Simulation summary

We ran RPBE//r²SCAN+rVV10 on the reaction O-W(NtBu)2(NMe2)* + O3 → O-W(NtBu)2(NMeCH2-OOOH)* (oxidant's insertion; following O-H* + W(NtBu)2(NMe2)2 → O-W(NtBu)2(NMe2)* + HNMe2; the grafted W is bonded to one O of the surface) on α-cristobalite SiO2(101) with single silanols (one OH per surface Si) at 4.9 per nm² (1.63 nm² supercell) (remark: not checked against measurements; an electron probably moves on adsorption; the surface has already gained unpaired spins) and found that its adsorption energy prior to reaction, negative for binding is 0.47 eV.